crystal	system	functional	remark	result
V_Ga near the HfO₂/GaAs(110) interface	interface 2 (lower GaAs (110) vs HfO₂), 5.0 Å into GaAs, site with 4 As bonds	HISS	one site in one model; a metastable level in HSE06; the defect moves or rebonds away from this site; a broken-symmetry spin state; the same calculation in HSE06 missed its lab check	thermodynamic charge transition level ε(0/-1) referenced to the GaAs valence band maximum 0.18 eV
interfacial As dangling bond backed by two Ga and one Al, with H added, in Al₂O₃ on As-terminated GaAs(001)	1.0 Å from interface 2 on the GaAs side, bottom As-terminated GaAs(001) surface in contact with Al₂O₃	TASK	one site in one model; one charge is only metastable; a lower structure may be missing; the same calculation in HSE06 missed its lab check	thermodynamic charge transition level ε(+2/0) referenced to the GaAs valence band maximum -0.10 eV